Simulation summary

formula	space group	system	functional	remark	result
Pb3ZrTi2O9 (lead zirconium titanium oxide)	Pmm2, #25	Vac_Zr center	r²SCAN with HSE06 band edges	further charges may be stable	trap level Et − Ev (-2/0) 0.57 eV; trap depth Ec − Et (-2/0) 2.81 eV; trap level Et − Ev (-4/-2) 0.61 eV; trap depth Ec − Et (-4/-2) 2.78 eV
Co2AlSi2	P-3m1	dilute Ti solute	DFT-r2SCAN	it replaces Al	solution energy E_sol at solute saturation 1.15 eV; solute-induced volume change 3.1 Å³ per solute atom
δ-AuSn	P63/mmc	(10-10) surface, ending in Sn over 2 Au	DFT-r2SCAN	-	surface energy γ 0.63 J/m2
Ba2Cu2O5 (barium copper oxide)	Pna21, #33	(100) slab, top layer O (out of BaO), then Cu, Ba (out of BaO) and O	DFT-r2SCAN	-	outward shift δz of outer O atoms with respect to mid-slab -0.73 Å
brannerite-type MgV2O6	C2/m, #12	F_O center, site 4i at 0.35 0 0.89	DFT-HSE06	-	trap level Et − Ev (0/+1) 2.28 eV; donor ionization energy (0/+1) 1.88 eV
AgMg2AlS4 (silver magnesium aluminum sulfide)	I-42m, #121	(001) slab, top layer half a plane of Mg, then 2 S, from the bulk band edges	DFT-r2SCAN	-	E_vac − E_CBM 4.31 eV
Sr3Ge2As4	P21/c	(010) surface, ending in Sr2As over As	r²SCAN+rVV10	-	offset of occupied surface levels above the VB edge 0.12 eV; isotropic part of the surface stress tensor (positive for tension) 0.7 N/m
LaYZn2As2O2	P4mm, #99	Mg_Y center, in the growth that favours it most	r²SCAN with HSE06 band edges	-	formation energy at the VBM for charge state 0 1.72 eV; formation energy at the VBM for charge state -1 1.73 eV
intermetallic CaRuGa2	Pnma, #62	Vac_Ga[0] center, Ga-rich	DFT-r2SCAN	-	defect formation energy without geometry optimisation 2.36 eV; change in net magnetisation 0.0 Bohr magnetons
SrMg2Sb2 (strontium magnesium antimonide)	P-3m1, #164	La_Sr center	r²SCAN+rVV10 with HSE06 band edges	-	trap level Et − Ev (0/+1) 1.48 eV; donor ionization energy (0/+1) 0.02 eV
BaHfS3 (barium hafnium sulfide)	Pnma, #62	(100) slab, top layer 2 S, then Ba, from the bulk band edges	DFT-HSE06	-	ionisation energy 6.75 eV
BaFe2OS2	Pmmn, #59	Vac_O[0] center, O-rich	DFT-r2SCAN	-	defect formation energy without geometry optimisation 5.45 eV; change in net magnetisation 0.0 Bohr magnetons